Calculations on rhombohedral Cl2 Mn3 O2 in R$\bar{3}$m, #166 with r²SCAN+rVV10 yield a net magnetization of 0.00 μB/atom.

With DFT (r2SCAN), we obtain for Tm2TeS2 in Immm (remark: 4f moments left out) a net magnetization of 0.00 μB/atom.

Calculations on monoclinic Cr1 K6 Ni1 S6 in Cm, #8 with DFT (r2SCAN) yield a net magnetization of 0.00 μB/atom.

Calculations on orthorhombic As2 Cs2 Sn1 in Ibam, #72 with r²SCAN+rVV10 yield a net magnetization of 0.00 μB/atom.

Calculations on ScBe12 in I4/mmm with DFT (PBE) yield a net magnetization of 0.00 μB/atom.

With DFT (PBE), we obtain for CrS in P42/mmc a net magnetization of 0.00 μB/atom.

With DFT (r2SCAN), we obtain for tetragonal F4 K1 Tl1 in I4$_1$/a, #88 a net magnetization of 0.00 μB/atom.

Calculations on LiAuS in Cmme with r²SCAN+rVV10 yield a net magnetization of 0.00 μB/atom.